Computed values

Compound & Space group & Functional & Remark & Result \\
\hline
orthorhombic Al$_{5}$P$_{3}$Se$_{3}$ & #25 & r2SCAN + SOC & - & Seebeck coefficient S$_{a}$ of the undoped material at 900 K 16 uV/K \\
orthorhombic SrSn$_{4}$Te$_{5}$ (strontium tin telluride) & #71 & HSE06 + SOC & - & S$_{c}$ (undoped, 900 K) 30 uV/K \\
BaTeS3 & Pnma & r2SCAN + SOC & - & undoped Seebeck coefficient at 900 K -42 uV/K \\
monoclinic TaSe$_{3}$ (tantalum selenide) & #11 & r2SCAN + SOC & The undoped crystal's own electrons and holes change the coefficient by 10 μV/K or more up to 10²⁰ per cm³ at 300 K, up to 10²¹ at 600 K and up to 10²¹ at 900 K, and the second set's often at heavier doping and lower temperature too. Those values hang on the overlap, and on giving electrons and holes the same relaxation time. r2SCAN can close a real gap. HSE06 gives these bands no gap & thermopower S (undoped, best-conducting direction, 600 K) 11 uV/K; thermopower S (undoped, best-conducting direction, 900 K) -1 uV/K; undoped Seebeck coefficient along the second-best conducting direction at 300 K 33 uV/K \\
orthorhombic SnSiP$_{3}$ & #62 & HSE06 + SOC & - & undoped Seebeck coefficient at 300 K 1 uV/K; undoped Seebeck coefficient at 900 K -1 uV/K \\
1T-PtS$_{2}$ & - & HSE06 + SOC & - & S$_{c}$ (undoped, 600 K) -175 uV/K \\
Ge5Te4Se & I4/mmm & r2SCAN + SOC & The undoped crystal's own electrons and holes change the coefficient by 10 μV/K or more up to 10¹⁸ per cm³ at 300 K, up to 10¹⁹ at 600 K and up to 10²⁰ at 900 K, and the second set's often at heavier doping and lower temperature too. Those values hang on the gap, and on giving electrons and holes the same relaxation time. r2SCAN usually makes a gap too narrow. HSE06 gives these bands a gap of 0.25 eV & S$_{c}$ (undoped, 600 K) 26 uV/K; S$_{c}$ (undoped, 900 K) 19 uV/K \\
CuInSe2 & P-4m2 & HSE06 + SOC & - & undoped Seebeck coefficient at 600 K -402 uV/K; undoped Seebeck coefficient at 900 K -257 uV/K \\
monoclinic GeAsSe & #12 & HSE06 + SOC & - & thermopower S (undoped, best-conducting direction, 600 K) 188 uV/K; thermopower S (undoped, best-conducting direction, 900 K) 86 uV/K; undoped Seebeck coefficient along the second-best conducting direction at 600 K -782 uV/K; undoped Seebeck coefficient along the second-best conducting direction at 900 K -568 uV/K; undoped Seebeck coefficient along the third-best conducting direction at 600 K -504 uV/K; undoped Seebeck coefficient along the third-best conducting direction at 900 K -335 uV/K \\
hexagonal BaCuP (barium copper phosphide) & #194 & r2SCAN + SOC & The undoped crystal's own electrons and holes change the coefficient by 10 μV/K or more up to 10²⁰ per cm³ at 300 K, up to 10²¹ at 600 K and up to 10²¹ at 900 K, and the second set's often at heavier doping and lower temperature too. Those values, of which some even have their sign reversed, hang on the overlap, and on giving electrons and holes the same relaxation time. r2SCAN can close a real gap. HSE06 gives these bands no gap & undoped Seebeck coefficient at 900 K 2 uV/K \\